formula & symmetry & system & method & result \\
\hline
AlB2-type TaB2 & P6/mmm & - & v2-sregTM & electronic DOS in a window of about ±0.2 eV centered on the Fermi energy 0.340 states/eV per atom; mean Fermi velocity ⟨v$_F$⟩ 8.671 10⁵ m/s \\
tetragonal potassium thallium chloride KTlCl$_2$ & P4/mmm & neutral copper at an interstitial site (Cu$_{\mathrm{i}}$), 32-atom host supercell, chemical potentials taken from the elemental phases & SevenNet-l3i5 (machine-learned potential) & energy of formation 1.06 eV \\
tetragonal Ti-Au compound TiAu$_2$ & I4/mmm & hafnium replacing titanium (Hf$_{\mathrm{Ti}}$), 1-in-9 replacement & r2SCAN meta-GGA & cell parameter a 3.450 Å; c lattice constant 8.599 Å; average distance from the impurity site to the 10 nearest atoms 2.847 Å; relative variation of the volume per atom 1.118 % \\
tetragonal Cs$_4$TeHI & I4mm & - & DD-RSH-CAM & computed largest eigenvalue gap in the neighborhood of the Fermi level 3.908 eV; computed highest occupied to lowest unoccupied eigenvalue gap 3.908 eV \\